MoZr<sub>2</sub>CeO<sub>8</sub> in Cmmm by HSE06 -> maximum absolute local magnetic moment on Mo (atomic-sphere integration) 1.08 Bohr magnetons
bonshtedtite (Na<sub>3</sub>FeCO<sub>7</sub>P) by HSE06 -> maximum absolute local magnetic moment on Fe (atomic-sphere integration) 3.47 Bohr magnetons
RuCoLaSrO<sub>6</sub> in Pc by HSE06 -> maximum absolute local magnetic moment on Co (atomic-sphere integration) 2.61 Bohr magnetons, maximum absolute local magnetic moment on Ru (atomic-sphere integration) 1.63 Bohr magnetons, maximum absolute local magnetic moment on O (atomic-sphere integration) 0.15 Bohr magnetons
Na<sub>3</sub>GdMn<sub>3</sub>O<sub>15</sub>As<sub>3</sub> in P6<sub>3</sub>/m by HSE06 -> maximum absolute local magnetic moment on Gd (atomic-sphere integration) 6.94 Bohr magnetons, maximum absolute local magnetic moment on Mn (atomic-sphere integration) 3.33 Bohr magnetons
Bi2CdCoO6 in P1 by HSE06 -> maximum absolute local magnetic moment on Co (atomic-sphere integration) 2.63 Bohr magnetons
Pa<sub>2</sub>Rb<sub>3</sub>S<sub>5</sub>Br<sub>2</sub> in I4/mmm by HSE06 -> maximum absolute local magnetic moment on Pa (atomic-sphere integration) 0.47 Bohr magnetons
C<sub>9</sub>H<sub>11</sub>CuNO<sub>3</sub> in P-1 by HSE06 -> maximum absolute local magnetic moment on Cu (atomic-sphere integration) 0.72 Bohr magnetons
LaCePr2N4 in P2/m by HSE06 (remark: 4f moments left out) -> maximum absolute local magnetic moment on Ce (atomic-sphere integration) 0.78 Bohr magnetons